Calculated properties

Compound  Symmetry  System  Theory  Remark  Isotropic ²⁹Si hyperfine parameter A_iso [MHz]  Anisotropic ²⁹Si hyperfine constant b (A∥ = a + 2b) [MHz]
4H-SiC  P63mc  W on Si's site, 4H polytype, charge +1, spin 1/2, on the quasi-cubic site of Si, about Cs symmetry, nucleus: Si with 4 C at 1.87 to 1.91 Å, 3.06 Å from the atom with the most spin, mean of 2 alike  PBEsol on HSE06 geometries  the isotropic part lacks core polarization  -19.2  -0.87